Calculated properties

formula; symmetry; case; theory; remark; result
In-Zn-O in the amorphous phase (In:Zn at. ratio 1:2); -; O atom (bonded to 4 Zn at 1.97 to 2.03 Å), undefected host, quenched structure no. 4; HSE06 on r²SCAN geometries; "such values missed their lab check; a learned potential made the glass"; ¹⁷O C_Q -2.34 MHz
InGaZnO₄ with an amorphous structure; -; reaction Ga-O + CH3OH → Ga-OCH3 + H-O of one molecule with one Ga-O bond, one scissile bond of 1.84 Å chosen for a low-energy product, 4 O around the attacked Ga, 2 Ga and 1 Zn around the leaving O at 111° and 123° to the scissile bond; r²SCAN+rVV10; "a learned potential made the glass; other bonds change too"; "ΔZPE of the pre-reaction complex (vs. free molecule + bare glass) 0.12 eV; reaction-energy zero-point correction ΔZPE (free gas and pristine glass as reference) 0.09 eV"
surface reaction Ir(acac)3(ads) → Ir(acac)2(ads) + acac(ads) on Ir(211) at an initial B coverage of 2.2 nm⁻²; -; 1.82 nm² cell, acac: acetylacetonate; rev-vdW-DF2; DFT didn't follow the whole path; "d(Ir–O) at the transition state for the bond being cleaved 2.01 angstrom; magnitude of the imaginary vibrational wavenumber at the saddle point, slab kept rigid 118 cm^-1; transition-state net Bader charge of the adsorbate -0.42 e; change in forward activation energy on including zero-point energy -0.08 eV"
Zr(CH3)Cp2 adsorbed on Al-terminated D023-ZrAl3(110); -; -; rev-vdW-DF2; -; "nearest surface Al distance from adsorbate Zr 2.93 angstrom; nearest surface Al distance from adsorbate C 2.20 angstrom; length of the longest Zr-C bond within the adsorbed species 2.53 angstrom; length of the Zr–H bond in the adsorbed state 2.11 angstrom; d_max(C-C) within the adsorbate 1.43 angstrom"
amorphous In₃GaZn₂O₈ with an amorphous HfO₂ overlayer; -; "In atom (bonded to 5 O at 2.02 to 2.20 Å; 2.9 Å from the defect's centre; 1.1 Å into the amorphous In3GaZn2O8 from the interface) at interstitial O (charge 0; 1.0 Å into the amorphous HfO2 from the interface) in a stack"; r²SCAN ΔSCF on HSE06 geometries; "atoms' shifts narrowly missed their lab check; one small model of the interface"; In 3d core-level shift relative to the same atom in the defect-free structure -0.04 eV
amorphous Ga-Zn oxide (Ga:Zn = 1:5); -; O atom (neighbours Zn at 1.85 Å (which has 3 O), Zn at 1.94 Å (4 O), Zn at 1.95 Å (4 O)), defect-free, quenched sample 1, 1 eV broadening, energy scale calibrated to ZnO's measured peak; r²SCAN with a full core hole; "such values missed their lab check; a learned potential made the glass"; "O K-edge onset energy (σ = 0.25 Mb) 531.46 eV; E_centroid (O K-edge XAS, 528–548 eV) 538.50 eV; 1st peak energy in O K-XANES (of 5 peaks) 534.4 eV; energy of the 2nd of 5 peaks in the O K-edge XANES 538.0 eV; energy of the 3rd of 5 peaks in the O K-edge XAS spectrum 540.3 eV; O K-edge XAS peak position (4th of 5 peaks) 544.4 eV"
Al(CH3)2 adsorbed on Al/Ni-terminated NiAl(110) precovered with 2.4 dmap per nm²; -; 1.64 nm² cell, dmap: 1-dimethylamino-2-propoxide; rev-vdW-DF2; "the layer rearranges into a higher form than its reference, and a lower one may exist; the layer has a lower arrangement that the search missed"; "nearest surface Ni distance from adsorbate Al 2.47 angstrom; shortest bond between an Al atom of the adsorbate and an Al atom of the surface 3.00 angstrom; length of the longest Al-C bond within the adsorbed species 2.01 angstrom; length of the longest C-H bond within the adsorbed species 1.11 angstrom"
ordered Hf₀.₅Zr₀.₅O₂; P2₁, No. 4; lithium interstitial (Liᵢ), ordered phase of the alloy; r²SCAN with HSE06 band edges + a polaron self-interaction correction; "the carriers may be the host's own; a lower state may be missing"; "ZPL energy for hole capture by the 0 charge state 4.85 eV; E_rel (h⁺ capture at q = 0) 0.90 eV; mean phonon energy of the q → q + 1 hole-capture transition with q = 0 68 meV; lower bound on the Huang–Rhys factor S for hole capture in charge state 0 13.2; classical barrier for nonradiative hole capture in charge state 0 4.36 eV; FWHM at room temperature of the luminescence from hole capture by a centre of charge 0 0.62 eV"
thermal ALD of Ni on Ni(111) from Ni(CH2CHCH2)Cp, then N2O; -; doses: 10 Pa for 2 s then 100 Pa for 10 s, with 5 s purges; a mean-field microkinetic model on rev-vdW-DF2 (worse than guessing on published processes); "this model missed its lab check; may miss an oxide, with no Hubbard U; the model has no sink for the precursor's carbon, so any that stays limits growth; rests on which adsorbates are assumed to crowd each other; the precursor may go on decomposing, so the real window may end far lower; the film may be impure"; minimum temperature of the ALD window, scanned from 50 to 400 °C 300 °C
Li substituting for W in amorphous W₃₉Si₂₃N₃₈; -; arithmetic mean over sites; RPBE on r²SCAN geometries; "not checked against measurements; a learned potential made the glass"; E_sub with μ_Li and μ_W set to the bulk elements -0.64 eV
Cl-adsorbed Si(111) (θ = 2.6 Cl/nm², clean starting surface: 2×2 with adatoms and rest atoms); -; reaction HCl(g) → Cl(surface) + 1/2 H2(g), lateral cell area of 1.53 nm²; HSE06//r²SCAN+rVV10; "r2SCAN+rVV10 missed its lab check on metals; a rebuilt layer, which a real surface needn't reach"; mean energy change of the reaction on going from zero to this coverage -1.80 eV
ordered ZnSe₀.₂₅S₀.₇₅; P4̄3m, No. 215; silicon replacing sulfur (Si_{S}), chemically ordered alloy, growth conditions giving the lowest formation energy, Δμ(Si) = 0 eV, Δμ(S) = -1.97 eV with respect to elemental Si and S; r²SCAN with HSE06 band edges; not checked against measurements; E_form (E_F at midgap) 2.59 eV
4H-carborundum; -; aluminum–oxygen complex (Al_{Si}–O_{C}), 4H polytype, charge -1, on the Si site with 4 C at 1.88 to 1.89 Å and the C site with 4 Si at 1.88 to 1.90 Å, atom: Si with 1 O at 1.75 Å and 3 C at 1.86 to 1.89 Å, 1.8 Å from the defect; HSE06 ΔSCF on r²SCAN geometries; "such values missed their lab check; the frozen core may make Si's shifts 10 to 20% too large"; "Si 2p XPS chemical shift vs. the equivalent site in the defect-free crystal 0.45 eV; Si 2p core-level shift with respect to the site-averaged pristine bulk value 0.43 eV"
the reaction CH3NC* → CH3N* + C* on Sc/Si-terminated ScSi(010) (axes c < a < b); -; -; harmonic transition-state theory on optB88-vdW//rev-vdW-DF2; the same calculation in rev-vdW-DF2 missed its lab check on barriers; "log10 of the forward rate coefficient in s⁻¹ at 200 °C 0.9; log10 of the forward rate coefficient in s⁻¹ at 300 °C 2.9; log10 of the forward rate coefficient in s⁻¹ at 400 °C 4.4; common logarithm of the rate constant of the back reaction in s⁻¹ per site, at 300 °C and unit coverages 7.7"
(001)-oriented polar orthorhombic ZrO₂ (space group Pca2_1) between short-circuited titanium-terminated TiN(111) electrodes; -; 8 cation planes thick, rock-salt TiN strained to fit the film, abrupt single-domain model, polarization counted from cubic fluorite, with 1/2 O removed and 1/2 N added for each outermost cation at its top interface; PBEsol on r²SCAN+rVV10 geometries; "not checked against measurements; a band edge is near the Fermi level in r2SCAN+rVV10, so carriers may spill into the film; electrons in the film probably pin an interface's barrier; such voltages were far off in lab checks, mostly with the wrong sign"; built-in bias V_bi (TE minus BE electron barrier, D = 0) 0.04 V
initially bare W(110), then modified (added O: 10.6 per nm²); -; recoil ejection of W from the surface, kick along the outward normal to the W atom, which has 10 W-W and 3 W-O bonds to the surface and lies 1.16 Å below the highest atom, 0.85 nm² cell at 0 K; RPBE on r²SCAN geometries; "the same calculation in r2SCAN missed its lab check on differences between elements' cohesive energies; the free atom's calculated spin isn't the real one's"; neutral W removal energy at frozen geometry 11.36 eV
amorphous multicomponent oxide with In, Ga and Zn cations in a mole ratio of 4:1:1; -; "Zn atom (bonded to 4 O; 3.07 Å from the defect) at an O vacancy with one H 2.6 Å away (charge -1; as H on metal; the missing O was bonded to 3 In and 1 Zn; the metals nearest to the vacant site are Ga at 1.7 Å, In at 1.7 Å, In at 2.5 Å, In at 2.9 Å and Zn at 3.2 Å)"; HSE06 on r²SCAN geometries; "such values missed their lab check; a learned potential made the glass; metals trap two of the electrons, and in HSE06 such forms are almost never as stable as charge +1"; ⁶⁷Zn quadrupole coupling C_Q (eQV_zz/h) -14.1 MHz
Ia-3 In₂O₃ with 4.8×10²⁰ Ta atoms/cm³ occupying 1.56% of the In positions; -; neutral dopant in a periodic supercell, site coordinated by 6 O, undoped r2SCAN lattice parameters, site symmetry 2, without SOC; TASK on r²SCAN geometries; "not checked against measurements; another form is close in energy, and other methods may prefer it"; number of free electrons donated by each dopant atom 2
Al(N(CH3)2)2(hfac) adsorbed on Al/Cu-terminated η2-CuAl(001) (axes b < c < a); -; hfac: hexafluoroacetylacetonate; rev-vdW-DF2; this method missed its lab check; "adsorption energy (negative values indicate binding) -3.78 eV; E_f vs. Al(s), CH₄(g), NH₃(g), H₂O(g), HF(g) and H₂(g) 7.43 eV"
oxidative addition (OA) saddle point of the gas-phase reaction NiCl₂ + N₂H₄ → Ni(NH₂)₂Cl₂; -; reaction path with spin multiplicity 3, step 2 of 2; ωB97X-D3(BJ); spin-contaminated; "interatomic distance for the N–N bond that undergoes cleavage 2.49 angstrom; MBO(N–N), bond broken by the reaction 0.11; Ni–N distance for the shorter bond formed in the reaction 1.96 angstrom; MBO of the shorter Ni–N bond formed by the reaction 0.52; Ni–N distance for the longer bond formed in the reaction 2.02 angstrom; Mayer bond order of the longer Ni-N bond formed in the reaction 0.45"
hydroxylated (0001) surface of α-Al₂O₃ at a bridging OH coverage of 15.3 nm⁻²; -; band of the Al-O stretch of OH bonded to two Al and Ru (one mode per cell) at the reacting site after the step Ru(chd)(CO)3 → Ru(chd)(CO)2* + CO (chd = 1,3-cyclohexadiene), lateral cell size 1.4 nm²; GGA-PBEsol; the product may have lower forms; average bond length for the stretching mode 1.880 angstrom
the aqueous cleavage of the B-O bond of [BF3-OH]⁻ by HF with H3O⁺; -; 3 further explicit waters, etchant at 1 mol/L, its parts already together, direct path with no adduct; r²SCAN-D4/SMD//B3LYP-D4; this method missed its lab check; log10 of the Eyring rate constant per bond (s⁻¹) at 25 °C and 1 M preassociated etchant -2.2
O vacancy near the interface of a SiO₂ layer on the polar faces of GaN; -; 3.0 Å into the amorphous SiO2 from interface 1, the Ga face, (0001), of GaN against SiO2, total charge +1, reaction: Si-H-Si → Si-Si + H on a nearby anion; HSE06 + transition-state theory with a kT/h prefactor; "one path at one site in one model; the products have a lower arrangement; not checked against measurements"; "decadic logarithm of the ZPVE-corrected rate constant of the reverse reaction in s⁻¹ at 125 °C -6.4; decadic logarithm of the ZPVE-corrected rate constant of the reverse reaction in s⁻¹ at 400 °C 1.7"
bare Cu(100); -; "surface Cu atom (bonded to 8 Cu, and to C of the adsorbate; 0.1 Å above the adsorbate-free surface's top heavy atom) beside intact adsorbed hexafluoroacetylacetone (enol), coverage 0.99 per nm²"; RPBE ΔSCF on r²SCAN+rVV10 geometries; its lab check passed, but had no case like this; "Cu 2p3/2 core-level binding energy (CLBE, Fermi-level reference, aligned to one measured peak) 932.78 eV; Cu 2p3/2 binding energy shift relative to the substrate peak -0.03 eV"